Computed values

r2SCAN gives C12H10O2 [No. 14] a r2SCAN E_g w/o SOC of 2.55 eV.
r2SCAN gives Pd5Zn2In [I4/mmm] an unscreened Drude plasma energy of 5.38 eV, a minimum unscreened plasma energy over polarizations of 5.19 eV, a negative of the ratio of the real to the imaginary part of the permittivity at 633 nm of 0.46, a solar energy absorption of an opaque layer of 35 %, a daylight transmittance of a 10 nm film of 26 % and a hyperbolic bandwidth of 0.00 eV.
r2SCAN predicts that TiMnAs [No. 189] has a d_NN(Mn–As) of 2.44 angstrom and a d_NN(Ti–As) of 2.66 angstrom.
r2SCAN shifted to the HSE06 gap gives Ac3CmZr4O14 [No. 166] a refractive index at 589 nm (E ⊥ c) of 2.04 and a refractive index along the c axis at 589 nm of 2.05.
r2SCAN gives Ba2UO2(PO4)2 [C2/m] a d_NN(P–O) of 1.52 angstrom, a d_NN(U–O) of 1.79 angstrom and a d_NN(Ba–O) of 2.66 angstrom.
r2SCAN predicts that A15 triniobium germanide has a C_abs/V of a small sphere in water (400–700 nm) of 11 μm²/μm³ and a C_abs/V of a small sphere in water (700–1350 nm) of 4.0 μm²/μm³.
r2SCAN+rVV10 predicts that PbUHfS6 [P-31c] has a computed bandgap energy of 0.4 eV.
r2SCAN predicts that RbBi2(SeO3)F5 [No. 14] has a mean Rb Bader volume of 24.1 Å^3, a mean Bi Bader volume of 17.0 Å^3, a mean Se Bader volume of 15.2 Å^3, a mean O Bader volume of 13.9 Å^3 and a mean F Bader volume of 14.6 Å^3.
r2SCAN+rVV10 predicts that AuSn5Se4 [No. 139] has a L* (CIELAB colour) of 84, a redness (a*) of -2, a b* coordinate in CIELAB colour space of 1 and a colour coordinate C* (CIELAB) of 3.
r2SCAN+U gives Al3CrO6 [R3] an in-plane (ab) hole effective mass of 11 mₑ and a hole effective mass along the c axis of 9.7 mₑ.
r2SCAN predicts that Cu2Cr3TaS8 [No. 51] has a mean Cu Bader volume of 13.5 Å^3, a mean Cr Bader volume of 9.6 Å^3, a mean Ta Bader volume of 12.1 Å^3 and a mean S Bader volume of 22.1 Å^3.
r2SCAN+rVV10 gives disodium tetraselenide [No. 122] a heat of formation of -0.7 eV per atom.
r2SCAN gives La5CoZn2 [Pbam] a 5d-projected local density of states at the Fermi level per eV per lanthanum atom of 1.13, a 4f-projected local density of states at the Fermi level per eV per lanthanum atom of 0.12, a 3d-projected local density of states at the Fermi level per eV per cobalt atom of 0.43 and a 3d-projected local density of states at the Fermi level per eV per zinc atom of 0.014.
r2SCAN+rVV10 predicts that La3ONTe2 [No. 62] has an effective mass of holes in the b direction of 0.33 mₑ, a hole effective mass along the c axis of 2.5 mₑ and a hole mass along the a-axis of 4.6 mₑ.
r2SCAN gives Ba3In2Sn4 [No. 12] a Sn 5s electron count per atom (filled states) of 1.5, a normalized first moment of the occupied Sn 5s projected density of states about E_F of -7.25 eV, a Sn 5p electron count per atom (filled states) of 3.3 and a normalized first moment of the occupied Sn 5p projected density of states about E_F of -2.16 eV.
r2SCAN gives CaMgCu2Ge2 [No. 164] a heat of formation of -0.4 eV per atom.